Simulation summary

Formula	Case	Theory	Remark	Result
gas-phase reaction SeClBr → SeCl + Br	-	PBE0-D3(BJ)	-	bond dissociation enthalpy at 298 K 204.6 kJ/mol; reaction entropy at 298 K and 1 bar 109 J/(mol K)
the reaction Ni(tmeda)Cl* → Ni(tmeda)* + Cl* on Ni/Si-terminated NiSi(111)	tmeda: tetramethylethylenediamine	RPBE//rev-vdW-DF2	this method puts whole depositions too far uphill	reaction energy (each species adsorbed separately) -0.87 eV